First-principles data

When the Na + Zr system (two neutral atoms in free space) (lowest electronic state found, relative to the separated-atom limit) is calculated with scalar-relativistic LDA (remark: not checked against measurements), the two-body interaction energy at 1.1 Å separation is 54.88 eV, the two-body interaction energy at 1.2 Å separation is 37.51 eV, the two-body interaction energy at 1.3 Å separation is 25.30 eV, the two-body interaction energy at 1.4 Å separation is 16.97 eV, the two-body interaction energy at 1.5 Å separation is 11.22 eV and the two-body interaction energy at 1.6 Å separation is 7.418 eV.
When the Co + Kr system (two neutral atoms in free space) (lowest electronic state found, relative to the separated-atom limit) is calculated with scalar-relativistic r²SCAN (remark: not checked against measurements), the two-body interaction energy at 0.6 Å separation is 878.5 eV, the two-body interaction energy at 0.7 Å separation is 514.8 eV and the two-body interaction energy at 0.8 Å separation is 299.5 eV.
When an isolated pair of neutral Mn and Nb atoms (lowest electronic state found, relative to the separate atoms) is calculated with scalar-relativistic CCSD(T) (remark: not checked against measurements), the two-body interaction energy at 0.35 Å separation is 4591.2 eV, the two-body interaction energy at 0.4 Å separation is 3193.7 eV, the two-body interaction energy at 0.45 Å separation is 2292.3 eV, the two-body interaction energy at 0.5 Å separation is 1676.1 eV, the two-body interaction energy at 0.6 Å separation is 945.2 eV and the two-body interaction energy at 0.7 Å separation is 526.5 eV.
We ran scalar-relativistic MP2 on the V + Au system (two neutral atoms in free space) (lowest electronic state found, relative to the separated-atom limit) (remark: not checked against measurements) and found that its two-body interaction energy at 1.4 Å separation is 22.63 eV, its two-body interaction energy at 1.6 Å separation is 8.289 eV, its two-body interaction energy at 1.8 Å separation is 1.861 eV, its two-body interaction energy at 2 Å separation is -1.029 eV and its two-body interaction energy at 2.2 Å separation is -2.300 eV.
When an isolated pair of neutral Fe and Hg atoms (lowest electronic state found, relative to the separate atoms) is calculated with scalar-relativistic ωB97M-V (remark: not checked against measurements), the two-body interaction energy at 0.8 Å separation is 447.9 eV, the two-body interaction energy at 0.9 Å separation is 273.2 eV, the two-body interaction energy at 1 Å separation is 173.5 eV, the two-body interaction energy at 1.1 Å separation is 112.8 eV, the two-body interaction energy at 1.2 Å separation is 74.67 eV and the two-body interaction energy at 1.3 Å separation is 50.25 eV.
When the Cl + Br system (two neutral atoms in free space) (lowest electronic state found, relative to the separated-atom limit) is calculated with scalar-relativistic PBE0 (remark: not checked against measurements), the two-body interaction energy at 0.5 Å separation is 1169.4 eV, the two-body interaction energy at 0.6 Å separation is 649.5 eV, the two-body interaction energy at 0.7 Å separation is 394.4 eV, the two-body interaction energy at 0.8 Å separation is 255.9 eV, the two-body interaction energy at 0.9 Å separation is 169.6 eV and the two-body interaction energy at 1 Å separation is 111.8 eV.
When the Ga + Au system (two neutral atoms in free space) (lowest electronic state found, relative to the separated-atom limit) is calculated with scalar-relativistic ωB97M-V (remark: not checked against measurements), the two-body interaction energy at 1.4 Å separation is 29.95 eV, the two-body interaction energy at 1.5 Å separation is 17.89 eV, the two-body interaction energy at 1.6 Å separation is 10.12 eV, the two-body interaction energy at 1.8 Å separation is 1.912 eV, the two-body interaction energy at 2 Å separation is -1.393 eV and the two-body interaction energy at 2.2 Å separation is -2.587 eV.
We ran scalar-relativistic LDA on the Si + Sn system (two neutral atoms in free space) (lowest electronic state found, relative to the separated-atom limit) (remark: not checked against measurements) and found that its two-body interaction energy at 0.7 Å separation is 466.5 eV, its two-body interaction energy at 0.8 Å separation is 282.3 eV, its two-body interaction energy at 0.9 Å separation is 172.0 eV, its two-body interaction energy at 1 Å separation is 107.3 eV, its two-body interaction energy at 1.1 Å separation is 68.65 eV and its two-body interaction energy at 1.2 Å separation is 44.59 eV.
When the N + Xe system (two neutral atoms in free space) (lowest electronic state found, relative to the separated-atom limit) is calculated with scalar-relativistic CCSD(T) (remark: not checked against measurements), the two-body interaction energy at 0.5 Å separation is 791.5 eV, the two-body interaction energy at 0.6 Å separation is 454.2 eV, the two-body interaction energy at 0.7 Å separation is 277.5 eV, the two-body interaction energy at 0.8 Å separation is 178.1 eV, the two-body interaction energy at 0.9 Å separation is 117.0 eV and the two-body interaction energy at 1 Å separation is 74.88 eV.
When an isolated pair of neutral Br and Bi atoms (lowest electronic state found, relative to the separate atoms) is calculated with scalar-relativistic r²SCAN (remark: not checked against measurements; lacks spin-orbit coupling, which matters here), the two-body interaction energy at 1.1 Å separation is 170.9 eV, the two-body interaction energy at 1.2 Å separation is 113.2 eV, the two-body interaction energy at 1.3 Å separation is 75.79 eV, the two-body interaction energy at 1.4 Å separation is 50.81 eV, the two-body interaction energy at 1.5 Å separation is 33.73 eV and the two-body interaction energy at 1.6 Å separation is 21.93 eV.
We ran scalar-relativistic ωB97M-V on the N + Si system (two neutral atoms in free space) (lowest electronic state found, relative to the separated-atom limit) (remark: not checked against measurements) and found that its two-body interaction energy at 0.1 Å separation is 7484.2 eV, its two-body interaction energy at 0.125 Å separation is 5257.7 eV, its two-body interaction energy at 0.2 Å separation is 2359.2 eV, its two-body interaction energy at 0.25 Å separation is 1540.9 eV, its two-body interaction energy at 0.3 Å separation is 1039.4 eV and its two-body interaction energy at 0.35 Å separation is 717.3 eV.
When an isolated pair of neutral Al and V atoms (lowest electronic state found, relative to the separate atoms) is calculated with scalar-relativistic PBE0 (remark: not checked against measurements), the two-body interaction energy at 0.15 Å separation is 10380.6 eV, the two-body interaction energy at 0.2 Å separation is 5929.6 eV, the two-body interaction energy at 0.25 Å separation is 3744.8 eV, the two-body interaction energy at 0.3 Å separation is 2560.7 eV, the two-body interaction energy at 0.35 Å separation is 1759.6 eV and the two-body interaction energy at 0.4 Å separation is 1225.7 eV.
We ran scalar-relativistic LDA on the F + Ga system (two neutral atoms in free space) (lowest electronic state found, relative to the separated-atom limit) (remark: not checked against measurements) and found that its two-body interaction energy at 0.45 Å separation is 745.0 eV, its two-body interaction energy at 0.5 Å separation is 540.9 eV, its two-body interaction energy at 0.6 Å separation is 303.0 eV, its two-body interaction energy at 0.7 Å separation is 179.7 eV, its two-body interaction energy at 0.8 Å separation is 108.5 eV and its two-body interaction energy at 0.9 Å separation is 62.06 eV.
We ran scalar-relativistic CCSD(T) on the As + Sn system (two neutral atoms in free space) (lowest electronic state found, relative to the separated-atom limit) (remark: not checked against measurements) and found that its two-body interaction energy at 1.4 Å separation is 30.39 eV, its two-body interaction energy at 1.5 Å separation is 19.13 eV, its two-body interaction energy at 1.6 Å separation is 11.52 eV, its two-body interaction energy at 1.8 Å separation is 2.906 eV, its two-body interaction energy at 2 Å separation is -0.794 eV and its two-body interaction energy at 2.2 Å separation is -2.094 eV.
When an isolated pair of neutral Zr and Mo atoms (lowest electronic state found, relative to the separate atoms) is calculated with scalar-relativistic PBE0 (remark: not checked against measurements), the two-body interaction energy at 0.3 Å separation is 10157.3 eV, the two-body interaction energy at 0.35 Å separation is 6860.0 eV, the two-body interaction energy at 0.4 Å separation is 4887.5 eV, the two-body interaction energy at 0.45 Å separation is 3443.7 eV, the two-body interaction energy at 0.5 Å separation is 2464.9 eV and the two-body interaction energy at 0.6 Å separation is 1371.6 eV.
We ran scalar-relativistic Hartree-Fock on the Cr + Rh system (two neutral atoms in free space) (lowest electronic state found, relative to the separated-atom limit) (remark: not checked against measurements) and found that its two-body interaction energy at 0.25 Å separation is 11003.6 eV, its two-body interaction energy at 0.3 Å separation is 7157.0 eV, its two-body interaction energy at 0.35 Å separation is 4796.2 eV, its two-body interaction energy at 0.4 Å separation is 3348.8 eV, its two-body interaction energy at 0.45 Å separation is 2401.8 eV and its two-body interaction energy at 0.5 Å separation is 1766.3 eV.
When an isolated pair of neutral Ir and Bi atoms (lowest electronic state found, relative to the separate atoms) is calculated with scalar-relativistic LDA (remark: not checked against measurements; lacks spin-orbit coupling, which matters here), the two-body interaction energy at 2 Å separation is -2.101 eV, the two-body interaction energy at 2.2 Å separation is -4.442 eV and the two-body interaction energy at 2.4 Å separation is -4.704 eV.
We ran scalar-relativistic Hartree-Fock on an isolated pair of neutral F and V atoms (lowest electronic state found, relative to the separate atoms) (remark: not checked against measurements) and found that its two-body interaction energy at 0.4 Å separation is 902.7 eV, its two-body interaction energy at 0.45 Å separation is 654.5 eV, its two-body interaction energy at 0.5 Å separation is 471.4 eV, its two-body interaction energy at 0.6 Å separation is 248.0 eV, its two-body interaction energy at 0.7 Å separation is 137.3 eV and its two-body interaction energy at 0.8 Å separation is 80.32 eV.
We ran scalar-relativistic LDA on the Ga + Ta system (two neutral atoms in free space) (lowest electronic state found, relative to the separated-atom limit) (remark: not checked against measurements; lacks spin-orbit coupling, which matters here) and found that its two-body interaction energy at 1.6 Å separation is 9.585 eV, its two-body interaction energy at 1.8 Å separation is 2.257 eV, its two-body interaction energy at 2 Å separation is -0.807 eV, its two-body interaction energy at 2.2 Å separation is -2.035 eV and its two-body interaction energy at 2.4 Å separation is -2.741 eV.
When an isolated pair of neutral Ag and I atoms (lowest electronic state found, relative to the separate atoms) is calculated with scalar-relativistic LDA (remark: not checked against measurements), the two-body interaction energy at 2.4 Å separation is -3.194 eV.
When the Xe + Os system (two neutral atoms in free space) (lowest electronic state found, relative to the separated-atom limit) is calculated with scalar-relativistic MP2 (remark: not checked against measurements; lacks spin-orbit coupling, which matters here), the two-body interaction energy at 1.2 Å separation is 141.8 eV, the two-body interaction energy at 1.3 Å separation is 93.23 eV, the two-body interaction energy at 1.4 Å separation is 61.07 eV, the two-body interaction energy at 1.5 Å separation is 40.18 eV, the two-body interaction energy at 1.6 Å separation is 26.53 eV and the two-body interaction energy at 1.8 Å separation is 11.48 eV.
We ran scalar-relativistic ωB97M-V on the He + Mn system (two neutral atoms in free space) (lowest electronic state found, relative to the separated-atom limit) (remark: not checked against measurements) and found that its two-body interaction energy at 0.05 Å separation is 10026.1 eV, its two-body interaction energy at 0.07 Å separation is 6346.1 eV, its two-body interaction energy at 0.1 Å separation is 3755.7 eV, its two-body interaction energy at 0.125 Å separation is 2649.7 eV, its two-body interaction energy at 0.15 Å separation is 1966.2 eV and its two-body interaction energy at 0.2 Å separation is 1179.8 eV.
When an isolated pair of neutral Kr and Sb atoms (lowest electronic state found, relative to the separate atoms) is calculated with scalar-relativistic PBE0 (remark: not checked against measurements), the two-body interaction energy at 0.7 Å separation is 928.9 eV, the two-body interaction energy at 0.8 Å separation is 566.6 eV, the two-body interaction energy at 0.9 Å separation is 352.3 eV, the two-body interaction energy at 1 Å separation is 227.5 eV, the two-body interaction energy at 1.1 Å separation is 152.2 eV and the two-body interaction energy at 1.2 Å separation is 104.4 eV.
We ran scalar-relativistic PBE0 on the Pd + Ag system (two neutral atoms in free space) (lowest electronic state found, relative to the separated-atom limit) (remark: not checked against measurements) and found that its two-body interaction energy at 2.4 Å separation is -0.980 eV.
When the Sr + Re system (two neutral atoms in free space) (lowest electronic state found, relative to the separated-atom limit) is calculated with scalar-relativistic MP2 (remark: not checked against measurements; lacks spin-orbit coupling, which matters here), the two-body interaction energy at 1.1 Å separation is 142.1 eV, the two-body interaction energy at 1.2 Å separation is 90.03 eV, the two-body interaction energy at 1.3 Å separation is 57.44 eV, the two-body interaction energy at 1.4 Å separation is 36.36 eV, the two-body interaction energy at 1.5 Å separation is 22.61 eV and the two-body interaction energy at 1.8 Å separation is 5.278 eV.
When the Be + Mo system (two neutral atoms in free space) (lowest electronic state found, relative to the separated-atom limit) is calculated with scalar-relativistic ωB97M-V (remark: not checked against measurements), the two-body interaction energy at 0.35 Å separation is 1020.4 eV, the two-body interaction energy at 0.4 Å separation is 720.6 eV, the two-body interaction energy at 0.45 Å separation is 520.4 eV, the two-body interaction energy at 0.5 Å separation is 384.5 eV, the two-body interaction energy at 0.6 Å separation is 222.8 eV and the two-body interaction energy at 0.7 Å separation is 135.6 eV.
We ran scalar-relativistic Hartree-Fock on an isolated pair of neutral C and Y atoms (lowest electronic state found, relative to the separate atoms) (remark: not checked against measurements) and found that its two-body interaction energy at 0.9 Å separation is 67.24 eV, its two-body interaction energy at 1 Å separation is 40.21 eV, its two-body interaction energy at 1.1 Å separation is 24.32 eV, its two-body interaction energy at 1.2 Å separation is 14.52 eV, its two-body interaction energy at 1.3 Å separation is 8.579 eV and its two-body interaction energy at 1.4 Å separation is 4.923 eV.
When the Cr + Y system (two neutral atoms in free space) (lowest electronic state found, relative to the separated-atom limit) is calculated with scalar-relativistic Hartree-Fock (remark: not checked against measurements), the two-body interaction energy at 2 Å separation is 3.755 eV and the two-body interaction energy at 2.2 Å separation is 2.309 eV.
When the P + Bi system (two neutral atoms in free space) (lowest electronic state found, relative to the separated-atom limit) is calculated with scalar-relativistic r²SCAN (remark: not checked against measurements), the two-body interaction energy at 0.3 Å separation is 7385.8 eV, the two-body interaction energy at 0.35 Å separation is 5000.5 eV, the two-body interaction energy at 0.4 Å separation is 3495.1 eV, the two-body interaction energy at 0.45 Å separation is 2497.6 eV, the two-body interaction energy at 0.5 Å separation is 1827.4 eV and the two-body interaction energy at 0.6 Å separation is 1044.8 eV.
When the Zr + Sb system (two neutral atoms in free space) (lowest electronic state found, relative to the separated-atom limit) is calculated with scalar-relativistic ωB97M-V (remark: not checked against measurements), the two-body interaction energy at 1.4 Å separation is 50.87 eV, the two-body interaction energy at 1.5 Å separation is 34.37 eV, the two-body interaction energy at 1.6 Å separation is 23.30 eV, the two-body interaction energy at 1.8 Å separation is 9.304 eV, the two-body interaction energy at 2 Å separation is 2.247 eV and the two-body interaction energy at 2.2 Å separation is -0.927 eV.
When the Si + Ti system (two neutral atoms in free space) (lowest electronic state found, relative to the separated-atom limit) is calculated with scalar-relativistic PBE0 (remark: not checked against measurements), the two-body interaction energy at 0.15 Å separation is 10700.4 eV, the two-body interaction energy at 0.2 Å separation is 6121.7 eV, the two-body interaction energy at 0.25 Å separation is 3878.1 eV, the two-body interaction energy at 0.3 Å separation is 2660.6 eV, the two-body interaction energy at 0.35 Å separation is 1826.3 eV and the two-body interaction energy at 0.4 Å separation is 1278.6 eV.
We ran scalar-relativistic CCSD(T) on the He + Ir system (two neutral atoms in free space) (lowest electronic state found, relative to the separated-atom limit) (remark: not checked against measurements) and found that its two-body interaction energy at 0.35 Å separation is 693.5 eV, its two-body interaction energy at 0.4 Å separation is 488.6 eV, its two-body interaction energy at 0.45 Å separation is 350.3 eV and its two-body interaction energy at 0.5 Å separation is 254.8 eV.